DFT results

According to rev-vdW-DF2//r2SCAN+rVV10, the reaction O-H* + MoO2Cl2 → O-MoOCl2(OH)* on amorphous Ta2O5 with 4.7 OH per nm² (1.27 nm² cell) (remark: r2SCAN+rVV10 missed its lab check on barriers; a lower path may exist; a proton moves first, over the path's highest saddle; one patch of a glass that a learned potential made; other bonds change too; the slab has a lower form) has a transition-state energy (relative to the separated reactants, after a proton's move) of -1.43 eV.